Simulation summary

## C interstitial near the Al2O3/4H-SiC(0001) interface, 0.6 Å into the amorphous Al2O3 from interface 2, the C face, (000-1), of 4H-SiC against Al2O3, bonded to 1 C + 1 O at charge +2, bonded to 1 Al + 1 C + 1 O at charge -4
DFT-HSE06 results
remark: one site in one model; a metastable level; the glass itself may hold the carrier; includes a wider rearrangement of the stack; not converged with the cell's size; this method missed its lab check; includes rebonding
vertical level above valence band of 4H-SiC (charge -2 to -3): 3.99 eV
relaxation energy after the vertical transition (charge -2 to -3): 1.86 eV
mass-weighted displacement ΔQ between the charge states (-2/-3): 15.0 amu^½ Å